Ti2GeN (P63/mmc), Nb substituting for Ti, 1 in 16 by HSE12s -> mean density of states in a window of roughly ±0.4 eV centred on EF 0.446 states/eV per atom
LaMo₂Si₂C (P4/mmm), N_C, with 25% nitrogen by LDA -> mean density of states in a window of roughly ±0.4 eV centred on EF 0.551 states/eV per atom
Pt₅Pd₂Zn (C2/m) by HSE06 -> mean density of states in a window of roughly ±0.4 eV centred on EF 0.698 states/eV per atom
Ti₂TaGe₂ (P4/mbm), neutral V_Ti, 30-atom host supercell by r²SCAN -> mean density of states in a window of roughly ±0.4 eV centred on EF 0.522 states/eV per atom
CaNb₆Sn₆ (P6/mmm), Bi_Sn (site 2 of 3), 1/18 substitution by HSE06 -> mean density of states in a window of roughly ±0.4 eV centred on EF 0.331 states/eV per atom
HfRhPtAl (I4̄m2) by r²SCAN -> mean density of states in a window of roughly ±0.4 eV centred on EF 0.286 states/eV per atom
CaMg₆Zn₆ (P6/mmm), neutral Ca_Zn, 39-atom host supercell by r²SCAN -> mean density of states in a window of roughly ±0.4 eV centred on EF 0.319 states/eV per atom
L12 Fe₃Ga (Pm3̄m) by LDA -> mean density of states in a window of roughly ±0.4 eV centred on EF 0.917 states/eV per atom, spin polarisation in the vicinity of the Fermi level -13.65 %, largest local spin magnetic moment μ_spin 2.105 μ_B [experiment: Fe3Ga (Fm-3m): ordered moment 1.5 μB (for Fe, 298 K, site A)]
ZrNiB4 (Cmmm) by PBEsol -> mean density of states in a window of roughly ±0.4 eV centred on EF 0.299 states/eV per atom, Hill shear modulus 167.2 GPa, E_Hill 411.6 GPa, Poisson's ratio (Hill) 0.231, polycrystalline longitudinal elastic wave velocity vl 8.827 km/s, polycrystalline transverse sound velocity 5.224 km/s
TiCo2B4 (Immm) by PBEsol -> mean density of states in a window of roughly ±0.4 eV centred on EF 0.516 states/eV per atom
MgRuIrSn (F-43m) by LDA -> mean density of states in a window of roughly ±0.4 eV centred on EF 0.505 states/eV per atom
A15 V₃Pd by LDA -> mean density of states in a window of roughly ±0.4 eV centred on EF 1.352 states/eV per atom